First-principles data

Li-Ta co-doped wurtzite AlN with 4.17% Li and 4.17% Ta on the cation sites, stress-free, one Al44Li2Ta2N48 SQS, most favourable unconstrained ferroelectric reversal path identified in a cell of 48 f.u. | DFT-LDA (remark: not checked against measurements) | ferroelectric switching energy barrier: 78.2 meV per formula unit
wurtzite AlN (P63mc), Be on Al's site next to Si on Al's site, charge 0, atom: Si with 4 N at 1.74 to 1.80 Å, part of the defect | r2SCAN meta-GGA | ground-state Bader charge of Si: 3.01 e
Al(CH3)3 adsorbed on the (110) face of molybdenum already covered with 2.3 cyclopentadienyl ligands per square nanometer, slab cell with a surface area of 1.75 nm² | r²SCAN+rVV10//rev-vdW-DF2 (remark: the same calculation in rev-vdW-DF2 missed its lab check on clean surfaces; an adsorbed state may be short-lived; it may split as it lands) | ΔE_ads (negative for stable adsorption): -1.91 eV
amorphous SiO2 with 4.1 OH/nm², band of the rock of CH3 bonded to Si (the highest in wavenumber of 3 such; 2 modes per cell) at the reacting site after the step O-H* + SiMe3(NC4H8) → O-SiMe2(NC4H8)* + CH4, 1.5 nm² per periodic cell | rev-vdW-DF2 (remark: not checked against measurements; one small patch, and a learned potential made the glass; the product may have lower forms) | surface-normal component of the infrared intensity per cell: 24 km/mol
vitreous Na2Si2O5, one N2 molecule, saddle-point configuration at one amorphous cell's bottleneck, nearest atom 0.74 Å from the bottleneck center in the gas-free matrix, minimum penetrant–matrix distance N–Na 2.34 Å | r²SCAN+rVV10 (remark: a learned potential made the glass; bonds of the glass change; what the saddle joins is unconfirmed; the barrier is only a lower bound for its path; one of the path's saddles is unconfirmed, so the barrier may be too low; a lower path may be missing) | highest harmonic frequency from the guest-only partial Hessian: 2460 cm^-1 | ω_harm of the guest (2nd highest mode, fixed host): 260 cm^-1 | 3rd highest harmonic frequency of the guest (host atoms fixed): 230 cm^-1 | rigid-host harmonic frequency ω of guest mode 4 (in descending order of frequency): 210 cm^-1 | rigid-host harmonic frequency ω of guest mode 5 (in descending order of frequency): 170 cm^-1
amorphous Ga-Zn-O with Ga:Zn = 1:2, O atom (neighbours Zn at 1.93 Å (which has 4 O), Zn at 1.98 Å (4 O), Zn at 2.00 Å (4 O), Zn at 2.02 Å (4 O); 3.18 Å from the defect) at an O vacancy (charge +1; the missing O was bonded to 1 Ga and 2 Zn; nearest metals Ga at 1.6 Å, Zn at 1.9 Å, Zn at 2.1 Å, Ga at 2.9 Å and Zn at 3.4 Å) | LAK on r²SCAN geometries (remark: not checked against measurements; a learned potential made the glass; this form is never the stable one in HSE06) | A_iso(¹⁷O): -30.3 MHz | smallest-magnitude ¹⁷O A-tensor principal component: -21.7 MHz | principal ¹⁷O HFCC (middle in magnitude): -21.8 MHz | largest-magnitude ¹⁷O A-tensor principal component: -47.4 MHz
reaction Ru(dmbd)(CO)3* → Ru(dmbd)(CO)2* + CO* on Al-terminated RuAl(100) precovered with 14.9 Al per nm², 1.61 nm² cell, dmbd: 2,3-dimethylbutadiene | harmonic transition-state theory on r²SCAN+rVV10//rev-vdW-DF2 (remark: the same calculation in rev-vdW-DF2 missed its lab check on clean surfaces' barriers; the saddle has no imaginary mode on a rigid slab; the surface itself rearranges; the layer is metastable; the saddle is mainly another motion than the bond's breaking; may be too fast, as any rise to the separated fragments isn't counted) | log10 γ at 300 °C, γ = reaction probability per gas-surface collision: 0.0
diamond(100)-(2×1), with one H on each dimer atom, recoil ejection of H from the surface, 1.01 nm² slab at 0 K, outermost H launched along the outward normal, 1 bond to substrate C | PBEsol on r²SCAN geometries (remark: the same calculation in r2SCAN missed its lab check on differences between elements' cohesive energies) | vertical dissociation energy for removing a neutral hydrogen atom at fixed geometry: 4.82 eV
amorphous multicomponent oxide with In, Ga and Zn cations in a mole ratio of 1:4:1, Ga atom (bonded to 4 O; to 5 O without the defect; 2.31 Å from the defect) at an O vacancy with one H 3.1 Å away (charge -1; as H on metal; the missing O was bonded to 3 Ga; the metals nearest to the vacant site are Ga at 1.6 Å, Ga at 2.3 Å, Ga at 2.6 Å, Ga at 3.0 Å and Zn at 3.2 Å) | HSE06 on r²SCAN geometries (remark: such values missed their lab check; a learned potential made the glass; it may ionize in a larger cell; metals trap two of the electrons, and in HSE06 such forms are almost never as stable as charge +1; includes a lasting rearrangement of the glass) | nuclear quadrupole coupling constant C_Q of ⁷¹Ga: 22.7 MHz
wurtzite AlN(0001) thin-film capacitor with its top and bottom Pt(111) electrodes shorted together, 8 cation planes thick, fcc Pt strained to fit the film, abrupt single-domain model, with 1/3 H added for each outermost cation at its top interface | PBEsol on r²SCAN+rVV10 geometries (remark: not checked against measurements; an electrode reconstructed; such voltages were far off in lab checks, mostly with the wrong sign) | built-in bias from the top-minus-bottom electron barrier difference at zero electric displacement: -0.10 V
SiH2(NEt2)2 adsorbed on bare rutile SnO2(110), associative (non-dissociative) adsorption at 0.58 nm⁻² | r²SCAN+rVV10 (remark: at best metastable, as a reacted form is lower in r2SCAN+rVV10) | net QTAIM charge of the adsorbate: 0.33 e | vacuum level shift upon adsorption: -1.20 eV
clean Al(111), C atom (in CO; bonded to O, and to 3 Al of the surface) of the adsorbed product of the step Co(C5H5)(CO)* → Co(C5H5)* + CO* (earlier: CoCp(CO)2 dissociates at its bond to CO), at a coverage of 0.91/nm² | RPBE ΔSCF on r²SCAN+rVV10 geometries (remark: not checked against measurements; the product may have lower forms) | C 1s binding energy shift vs. C bound to O and Co in gaseous CpCo(CO)2 (adsorbate-free surface's work function added): -4.11 eV
clean AlAs(110) surface, reaction Be (adatom) + Al (top layer) → Be (top layer) + Al (adatom) (incorporation of an adatom), A_cell = 1.36 nm² | r²SCAN+rVV10 (remark: not checked against measurements) | energy of incorporation, negative if favored: -0.91 eV
a free-standing (100) film of 6 cation layers cut from polar orthorhombic (Pca21) Hf0.5Zr0.5O2, polar axis c, Hf and Zr in alternate planes, 1×2 cell, bare, doped with 2 Sm for Hf and 1 O vacancy per 51 Å² cell, dopants in the second cation layer at the face with the lower vacuum level before doping | one-shot HSE06 on r²SCAN+rVV10 orbitals and geometries (remark: not checked against measurements) | Sm solution energy with bixbyite Sm2O3 as source and monoclinic HfO2 as sink: 0.620 eV per Sm
monoclinic hafnium dioxide, F(O)-Mg(Hf) associate, charge 0, spin 1/2, on the O site with 3 Hf at a mean 2.08 Å, about C1 symmetry, nucleus: Hf with 7 O at 2.03 to 2.22 Å, 2.17 Å from the atom with the most spin | r²SCAN on HSE06 geometries (remark: this charge is never the stable one) | N↑ − N↓ in the atom's Voronoi cell: -0.013 electrons
vitreous GeSe2, one Kr atom, most favorable site in one cell, center to nearest glass atom 3.34 Å before insertion, shortest contact after insertion 3.67 Å for Kr–Se | PBE0-D3(BJ) on r²SCAN+rVV10 geometries (remark: not checked against measurements; a learned potential made the glass) | incorporation energy relative to the isolated gas species (negative if bound): -0.22 eV
S on Si's site near the interface of pseudomorphic Si0.75Ge0.25 on Si(001), 2.1 Å into the Si from interface 1, at a site bonded to 4 Si, Fermi level at the VBM of Si0.75Ge0.25, against orthorhombic S8 and Si | HSE06 hybrid DFT (remark: one site in one model; not checked against measurements) | ΔE_f, charge state +2: 0.81 eV | ΔE_f, charge state +1: 1.02 eV | ΔE_f, charge state 0: 1.71 eV
the gas-phase abstraction Ti(CH3)Cl3 + CH3 → Ti(CH2)Cl3 + CH4 | transition-state theory with Eckart tunneling on ωB97M-V//ωB97X-D3(BJ) (remark: not checked against measurements) | log10 of the ratio of reaction rate to collision rate at 100 °C in the high-pressure limit: -8.3 | log10 of the ratio of reaction rate to collision rate at 200 °C in the high-pressure limit: -7.5 | log10 of the ratio of reaction rate to collision rate at 300 °C in the high-pressure limit: -7.0 | log10 of the ratio of reaction rate to collision rate at 400 °C in the high-pressure limit: -6.5
amorphous In-Zn-O with In:Zn = 1:2, In atom (neighbours O at 2.08, 2.13, 2.18, 2.19, 2.25 and 2.31 Å; nearest metal Zn at 3.04 Å), defect-free quenched configuration #6 | HSE06 ΔSCF on r²SCAN geometries (remark: not checked against measurements; a learned potential made the glass) | In 3d core-level binding energy shift relative to the In average in the defect-free film: -0.32 eV
Te-substituted 2H-MoSe2 (P63/mmc, 2.08% of Se replaced, N_Te = 6.7×10²⁰ cm⁻³), layered bulk crystal, periodically repeated neutral dopants, lattice parameters fixed at the undoped r2SCAN+rVV10 values | r²SCAN+rVV10 (remark: not checked against measurements) | mean linear eigenstrain of the cell: 0.199 % | relative c-axis expansion expected on cell optimization: 0.332 % | in-plane lattice strain (⊥ c) on relaxing the cell: 0.132 % | linear lattice dilation per unit dopant density: 2.96 Å^3 | theoretical ΔE_g from dopant-induced strain only: 0.014 eV
gas-phase abstraction Ru(cymene)(chd) + CH3 → Ru(cyclo[C(CH(CH3)2)CHCHC(CH2)CHCH])(chd) + CH4, chd: 1,3-cyclohexadiene, cymene: p-cymene | transition-state theory with Eckart tunneling on r²SCAN-D4//ωB97X-D3(BJ) (remark: not checked against measurements) | decadic logarithm of the reaction rate constant in cm³ per molecule per second at 100 °C in the high-pressure limit: -17.1 | decadic logarithm of the reaction rate constant in cm³ per molecule per second at 200 °C in the high-pressure limit: -16.5 | decadic logarithm of the reaction rate constant in cm³ per molecule per second at 300 °C in the high-pressure limit: -16.1 | decadic logarithm of the reaction rate constant in cm³ per molecule per second at 400 °C in the high-pressure limit: -15.7
initially bare 4H-SiC(11-20), after adsorbing 1.9 I per nm², reaction HI(g) → I(surface) + 1/2 H2(g), 1.07 nm² cell | RPBE//r²SCAN+rVV10 (remark: r2SCAN+rVV10 missed its lab check on metals) | mean reaction energy between zero coverage and this coverage: -0.94 eV
H at an interstitial site in amorphous Sn-Zn oxide (Sn:Zn = 1:1 at. ratio), structure 3, 155 atoms per cell | HISS + transition-state theory with r²SCAN prefactors (remark: a learned potential made the glass; the activation energy is too high, to judge by measurements on In-Ga-Zn oxides) | activation energy for defect diffusion (charge +1, 100–400 °C): 1.14 eV | log D_0 (base 10, D_0 in cm²/s) from the Arrhenius relation D = D_0 exp(-E_a/kT), q = +1, 100 to 400 °C: -1.6
bare Ta(110), Ti atom (in C6H18N3Ti; bonded to 3 N, and to Ta of the surface) of the adsorbed product of the step Ti(NMe2)4 → Ti(NMe2)3* + NMe2*, coverage 0.81 per nm² | PBEsol ΔSCF on r²SCAN+rVV10 geometries (remark: not checked against measurements; the product may have lower forms; less sure for a transition metal in a compound) | core-level Ti 2p3/2 binding-energy shift (relative to Ti bonded to 4 N in gaseous Ti(NMe2)4, after adding the adsorbate-free surface's work function): -1.10 eV